Computed values

* Cs2SiF6 [Fm-3m], holes: HSE06 + spin-orbit coupling (remark: The holes are so heavy that they may hop rather than move in bands, which the calculation assumes) thermopower at 600 K for a doping level of 1e+18 cm⁻³ 897 μV/K, thermopower at 600 K for a doping level of 1e+19 cm⁻³ 701 μV/K, thermopower at 600 K for a doping level of 1e+20 cm⁻³ 503 μV/K, thermopower at 600 K for a doping level of 1e+21 cm⁻³ 303 μV/K
* HfCoP [Pnma], electrons: HSE06 + spin-orbit coupling peak relaxation-time-normalized power factor at 300 K 3.5 ×10¹⁰ W/(m K² s), peak relaxation-time-normalized power factor at 600 K 11 ×10¹⁰ W/(m K² s), peak relaxation-time-normalized power factor at 900 K 19 ×10¹⁰ W/(m K² s)
* Sr2Ca(AsO4)2 [R-3m], holes: HSE06 + spin-orbit coupling thermopower at 900 K for a doping level of 1e+18 cm⁻³ 858 μV/K, thermopower at 900 K for a doping level of 1e+19 cm⁻³ 660 μV/K, thermopower at 900 K for a doping level of 1e+20 cm⁻³ 462 μV/K, thermopower at 900 K for a doping level of 1e+21 cm⁻³ 266 μV/K
* SrCaSn2O6 [#31]: r2SCAN meta-GGA (remark: signs depend on the cell's orientation) d33 (SHG) 0.85 pm/V, d32 (SHG) -0.11 pm/V, d31 (SHG) -0.08 pm/V
* SrNiSi2O6 [#15]: r²SCAN+U constant-volume specific heat capacity at 298 K 0.567 kJ/(kg K)
* Bi2Se2S [#160], 300 K: r²SCAN+rVV10 median free path of the heat carriers 34 nm, v_median of heat-carrying phonons 1.5 km s⁻¹, median τph (heat carriers) 20 ps
* PtSnTe [#29], holes in the valence band: r²SCAN + spin-orbit coupling (remark: The undoped crystal's own electrons and holes change the coefficient by 10 μV/K or more up to 10¹⁹ per cm³ at 300 K, up to 10²⁰ at 600 K and up to 10²⁰ at 900 K, and the second set's often at heavier doping and lower temperature too. Those values hang on the gap, and on giving electrons and holes the same relaxation time. r2SCAN usually makes a gap too narrow. HSE06 gives these bands a gap of 0.17 eV) (PF/τ)_max (300 K, abs(S) ≥ 100 μV/K) 27 ×10¹⁰ W/(m K² s)
* La3InS6 [#18], 300 K: r2SCAN meta-GGA median group velocity vg of the heat carriers in the most thermally resistive direction 1.4 km s⁻¹, median phonon scattering time for heat-carrying modes in the direction of poorest heat conduction 17 ps
* Rb2KH3 [#71]: r²SCAN+rVV10 vibrational Helmholtz energy A_vib at 50 K 61 meV/atom, vibrational Helmholtz energy A_vib at 100 K 56 meV/atom, vibrational Helmholtz energy A_vib at 200 K 37 meV/atom, vibrational Helmholtz energy A_vib at 298 K 11 meV/atom, vibrational Helmholtz energy A_vib at 600 K -105 meV/atom, vibrational Helmholtz energy A_vib at 1000 K -314 meV/atom
* kappa-phase Zr9Mo4Fe: r2SCAN meta-GGA single-axis rms displacement u_rms (Zr, 0 K) 0.039 angstrom, single-axis rms displacement u_rms (Mo, 0 K) 0.035 angstrom, single-axis rms displacement u_rms (Fe, 0 K) 0.045 angstrom
* AgIn(SeO4)2 [C2/m], at 300 K: r2SCAN meta-GGA lattice heat conductivity 1.1 W m-1 K-1, lattice thermal conductivity κ_pure of isotopically pure material 1.1 W m-1 K-1, κL at 100 nm grain size 1.0 W m-1 K-1, lattice thermal diffusivity (D_lat) 0.53 mm²/s, volumetric specific heat at constant volume 2.13 MJ/(m³ K), specific-heat-weighted anharmonic phonon linewidth in percent of frequency 6.1
* VO2 [I4/m], at 600 K: r²SCAN+U median group velocity vg of the heat carriers in the most thermally resistive direction 3.4 km s⁻¹, median phonon scattering time for heat-carrying modes in the direction of poorest heat conduction 11 ps
* 2H-BaNiO3 [P63/mmc], electrons: r²SCAN+U + spin-orbit coupling thermopower at 300 K for a doping level of 1e+18 cm⁻³ -731 μV/K, thermopower at 300 K for a doping level of 1e+19 cm⁻³ -532 μV/K, thermopower at 300 K for a doping level of 1e+20 cm⁻³ -337 μV/K, thermopower at 300 K for a doping level of 1e+21 cm⁻³ -157 μV/K
* Zn5Se4S [#160], 300 K: r2SCAN meta-GGA median free path of the heat carriers 210 nm, v_median of heat-carrying phonons 2.5 km s⁻¹, median τph (heat carriers) 86 ps
* Sr3Cr(BO3)3 [#148]: r²SCAN+U rms thermal displacement of Sr atoms parallel to c at 298 K 0.078 angstrom, root-mean-square displacement of strontium perpendicular to the c axis at 298 K 0.079 angstrom, rms thermal displacement of Cr atoms parallel to c at 298 K 0.059 angstrom, root-mean-square displacement of chromium perpendicular to the c axis at 298 K 0.064 angstrom, rms thermal displacement of B atoms parallel to c at 298 K 0.070 angstrom, root-mean-square displacement of boron perpendicular to the c axis at 298 K 0.074 angstrom
* Li2CdSiS4 [#31], holes in the valence band: r²SCAN + spin-orbit coupling thermopower at 900 K for a doping level of 1e+18 cm⁻³ 748 μV/K, thermopower at 900 K for a doping level of 1e+19 cm⁻³ 550 μV/K, thermopower at 900 K for a doping level of 1e+20 cm⁻³ 352 μV/K, thermopower at 900 K for a doping level of 1e+21 cm⁻³ 162 μV/K
* BaGa2SiSe6 [#1]: r²SCAN+rVV10 and r²SCAN (remark: signs depend on the cell's orientation) e31 -0.07 C/m², e32 -0.05 C/m², e33 -0.42 C/m², e34 -0.24 C/m², e35 -0.05 C/m², e36 -0.11 C/m²
* K6CuSi2O8 [#2]: r2SCAN meta-GGA root-mean-square displacement of potassium atoms along a at 298 K 0.142 angstrom, rms displacement of K along the b axis at 298 K 0.140 angstrom, rms thermal displacement of K atoms parallel to c at 298 K 0.127 angstrom, root-mean-square displacement of copper atoms along a at 298 K 0.102 angstrom, rms displacement of Cu along the b axis at 298 K 0.097 angstrom, rms thermal displacement of Cu atoms parallel to c at 298 K 0.087 angstrom
* BaPdO3 [#185]: r2SCAN meta-GGA vibrational Helmholtz energy A_vib at 50 K 60 meV/atom, vibrational Helmholtz energy A_vib at 100 K 57 meV/atom, vibrational Helmholtz energy A_vib at 200 K 45 meV/atom, vibrational Helmholtz energy A_vib at 298 K 25 meV/atom, vibrational Helmholtz energy A_vib at 600 K -72 meV/atom, vibrational Helmholtz energy A_vib at 1000 K -258 meV/atom
* Ga3AsSe3 [#8]: r²SCAN+rVV10 and r²SCAN highest thickness-shear piezoelectric coupling K² 1.0 %, largest thin-film piezoelectric coefficient e31,f 0.15 C/m², energy-harvesting figure of merit FOM_max 0.24 GPa
* RuB2 [Pmmn], at 600 K: r2SCAN meta-GGA (remark: metallic, and in good metals electrons carry most of the heat; by r2SCAN, their part is 26 W/(m K) at 300 K; the lattice part leaves out scattering by electrons, so may be too high) κph ∥ a 27 W m-1 K-1, κL,b 16 W m-1 K-1, lattice thermal conductivity along the c axis 14 W m-1 K-1
* MgZnSe2 [#31], 300 K: r²SCAN+rVV10 intragranular κ_lat along the a axis (grain size 100 nm) 7.4 W m-1 K-1, κL along b in a single 100 nm grain 5.4 W m-1 K-1, c-axis κph within one 100 nm crystallite 6.0 W m-1 K-1
* hexagonal InGaO3: r2SCAN meta-GGA average second-order on-site IFC of In atoms 262 N/m, average second-order on-site IFC of Ga atoms 299 N/m, average second-order on-site IFC of O atoms 215 N/m
* LiGa(NH2)4 [P21]: r²SCAN+rVV10 volume 8.5 Å^3/atom